Q: What does r²SCAN give for orthorhombic V3Mo2O12 in Pbcn, #60?
A: The shear modulus G is 36 GPa and the elastic modulus is 93 GPa.

Task: estimate the r2SCAN+rVV10 result for rhombohedral NbPdBe7 in R-3m, #166.
Answer: shear modulus G 99 GPa and elastic modulus 245 GPa

Q: What does r2SCAN+U give for triclinic La7Cu16ZrO32 in P1, #1?
A: The shear modulus G is 56 GPa and the elastic modulus is 150 GPa.

Q: What does r²SCAN give for hexagonal Co2TaAl in P63/mmc, #194?
A: The shear modulus G is 109 GPa and the elastic modulus is 273 GPa.

Task: estimate the r²SCAN result for monoclinic GaV3O9 in C2/c, #15.
Answer: shear modulus G 30 GPa and elastic modulus 74 GPa

Task: estimate the r2SCAN+rVV10 result for NaOH·H2O in P21/c.
Answer: shear modulus G 14 GPa and elastic modulus 35 GPa

Task: estimate the r²SCAN result for rhombohedral Ba7Co2Ta3Nb2O21 in R-3m, #166.
Answer: shear modulus G 73 GPa and elastic modulus 187 GPa

Task: estimate the GGA-PBEsol result for fluorite-type NiSi2.
Answer: shear modulus G 52 GPa and elastic modulus 141 GPa

Task: estimate the r²SCAN result for triclinic La8Sc8SbAsSe20Br2 in P1, #1.
Answer: shear modulus G 30 GPa and elastic modulus 77 GPa

Q: What does r2SCAN+rVV10 give for monoclinic ordered Sn0.1Ge0.9 in P21, #4?
A: The shear modulus G is 51 GPa and the elastic modulus is 123 GPa.

Q: What does r2SCAN+rVV10 give for triclinic Ag15AlSn7TcSe8S16 in P1, #1?
A: The shear modulus G is 11 GPa and the elastic modulus is 30 GPa.

Task: estimate the r²SCAN result for LiBa2IO6 in Fm-3m.
Answer: shear modulus G 47 GPa and elastic modulus 120 GPa

Q: What does r²SCAN give for La4Ru12Rh3As49 in R-3?
A: The shear modulus G is 83 GPa and the elastic modulus is 205 GPa.

Task: estimate the r2SCAN+rVV10 result for orthorhombic BiScO4 in Cmmm, #65.
Answer: shear modulus G 79 GPa and elastic modulus 206 GPa

Task: estimate the r²SCAN result for Ti3WN6 in Ia-3.
Answer: shear modulus G 135 GPa and elastic modulus 342 GPa

Task: estimate the r²SCAN result for KTiON in P4/nmm.
Answer: shear modulus G 35 GPa and elastic modulus 92 GPa

As measured, AgI (β, P63mc) has a shear modulus of 4.4 GPa and a Young's modulus of 12 GPa.
Task: estimate the r2SCAN+rVV10 result for zincblende AgI.
Answer: shear modulus G 4 GPa and elastic modulus 12 GPa

Task: estimate the r²SCAN result for tetragonal Sc5N7 in P4/mmm, #123.
Answer: shear modulus G 55 GPa and elastic modulus 144 GPa

Task: estimate the r²SCAN result for orthorhombic Ga2MoO6 in Pbcn, #60.
Answer: shear modulus G 51 GPa and elastic modulus 142 GPa

Task: estimate the r2SCAN+rVV10 result for orthorhombic Ba4InAs3Te in Cmmm, #65.
Answer: shear modulus G 18 GPa and elastic modulus 47 GPa

Q: What does r²SCAN give for rhombohedral TiMoC2 in R3m, #160?
A: The shear modulus G is 219 GPa and the elastic modulus is 532 GPa.

Task: estimate the r2SCAN+rVV10 result for tetragonal AgGaSe2 in P-4m2, #115.
Answer: shear modulus G 17 GPa and elastic modulus 46 GPa

Task: estimate the r²SCAN result for tetragonal KAu3Ga4 in P4/mmm, #123.
Answer: shear modulus G 15 GPa and elastic modulus 43 GPa

Q: What does r²SCAN give for monoclinic YCu2ScS4 in Pm, #6?
A: The shear modulus G is 39 GPa and the elastic modulus is 101 GPa.